At the optB88-vdW//rev-vdW-DF2 level, the surface reaction CHC_ads → CH_ads + C_ads over Rh(111) (remark: not checked against measurements) shows a reaction energy for separately adsorbed reactants and products of -0.45 eV. At the rev-vdW-DF2//r2SCAN+rVV10 level, the reaction O-H* + HfCl4 → O-HfCl3* + HCl at a full inhibitor layer of butyl(dimethylamino)dimethylsilane (bound by SiMe2(nBu)(NMe2) + H* → SiC6H15* + C2H7N; 2.1 per nm²) on a-SiO₂ (4.1 OH/nm²) (1.45 nm² of surface per supercell) (remark: not checked against measurements; one patch of a glass that a learned potential made; the separated products may be too high; the slab has a lower form) shows a net reaction energy with reactants and products at infinite separation of 0.13 eV. According to optB88-vdW//rev-vdW-DF2, the loss of one Cl atom from adsorbed Al(CH₃)₂ClF to the Al/Ir-terminated IrAl(110) surface, leaving Al(CH₃)₂F* and Cl* (remark: this method puts whole depositions too far uphill) has a reaction energy for separately adsorbed reactants and products of -0.46 eV. At the RPBE//r2SCAN+rVV10 level, the reaction Mo(NMe2)4 → C8H23MoN4* + H* (by C-H scission; Mo(NMe2)4 = tetrakis(dimethylamido)molybdenum) on bare Mo(110) (1.12 nm² cell) (remark: not checked against measurements; other bonds change too) shows a reaction energy from the separated reactants to the adsorbed products, with the surface annealed of -1.47 eV. At the RPBE//rev-vdW-DF2 level, the reaction Ru(OH)* + H* → Ru* + H₂O* on Ru(0001) (remark: this method puts whole depositions too far uphill) shows a reaction energy for separately adsorbed reactants and products of 0.93 eV. At the r2SCAN+rVV10//rev-vdW-DF2 level, the WO₂Cl₂ + B → WO₂Cl + BCl reaction with all species adsorbed on W(110) (remark: this method puts whole depositions too far uphill; a pose with a barely broken bond is lower) shows a reaction energy for separately adsorbed reactants and products of -0.01 eV. According to rev-vdW-DF2, the reaction Pt(CH3)(cod)* → Pt(CH3)* + cod* on Si-terminated PtSi(011) (axes b < a < c) (cod: 1,5-cyclooctadiene) (remark: this method puts whole depositions too far uphill) has a reaction energy for separately adsorbed reactants and products of -0.33 eV. At the rev-vdW-DF2//r2SCAN+rVV10 level, the etch step (*Si)SiCl3 → *SiCl + SiCl2(g) (SiCl2 leaving; once the site has reacted with 2 Cl2; Ge in place of one of the site's Si neighbours) on (2×1) Si(100) with Cl on every dimer atom, one each (periodic surface cell, 1.18 nm² in area) (remark: r2SCAN+rVV10 missed its lab check on desorption; includes the strain of a crowded layer) shows a reaction energy including product desorption of 0.65 eV and an E_des of the gaseous product of 0.22 eV. According to rev-vdW-DF2 on r2SCAN+rVV10 geometries, the reaction Si-CH3 + HBr → Si-Br + CH4 of one molecule with one Si-CH3 bond in organosilicate glass (SiCOH) with two methyl groups to three Si (modelled as Si27C18O45H54) (at one 1.85 Å bond picked as typical, with the attacked Si bonded to 3 O and 1 C, and the leaving C to 3 H and 1 Si at angles of 108°, 112° and 113° to the bond) (remark: the same calculation in r2SCAN+rVV10 missed its lab check on reaction energies; the glass is a bond-switching model) has a reaction energy (relative to the gas-phase molecule and pristine glass, by-product in the gas phase, negative if exothermic) of -0.94 eV. At the optB88-vdW//r2SCAN+rVV10 level, the reaction HfI4 → HfI3* + I* on bare TiN(100) (1.16 nm² cell) (remark: not checked against measurements) shows an energy of the adsorbed products relative to the separated reactants of -2.59 eV. According to HSE06-D3(BJ)//r2SCAN+rVV10, the reaction [C4H10O3Si]H* + RuO4 → [C4H10O3Si]ORuO2(OH)* at a full inhibitor layer of butyltrihydroxysilane (bound by Si(nBu)(OH)3 + NH2* → SiC4H11O3* + NH3; 3.4 per nm²) on amorphous Si3N4 with 4.3 NH2 and 4.3 NH per nm² (1.16 nm² cell) (remark: not checked against measurements; its edge-sharing tetrahedra may be unusually reactive; one patch of a glass that a learned potential made; the slab has a lower form) has an energy of the adsorbed products relative to the separated reactants of -2.00 eV. At the rev-vdW-DF2 level, the CH₃NC(CH₃)NCH + O → CH₃NC(CH₃)NC + OH reaction with all species adsorbed on Cu(111) (remark: not checked against measurements) shows a reaction energy for separately adsorbed reactants and products of -0.44 eV. At the HSE06-D3(BJ)//r2SCAN+rVV10 level, the etch step CCl4(g) → CCl3 (near the surface, with no covalent bond to it) + Cl (on 2 Hf), where the CCl3 is held as a cation (CCl4 breaking its C-Cl bond) on clean (001)-oriented slab of monoclinic HfO₂ (periodic surface cell, 1.06 nm² in area) (remark: not checked against measurements; the product is barely a minimum; the surface is metastable, as it has a lower form) shows a reaction energy from the separated reactants to the product of 0.09 eV. According to RPBE//rev-vdW-DF2, the reaction Ir(acac)* + O* → Ir* + CH3C(O)2CHC(CH3)O* on Ir(211) (acac: acetylacetonate) (remark: this method puts whole depositions too far uphill) has a reaction energy for separately adsorbed reactants and products of 1.19 eV.